DFT results

Compound	System	Theory	Ionization energy [eV]
Sb2Se2Te	sheet, two layers, turned 180°, Se over Te	HSE06	5.5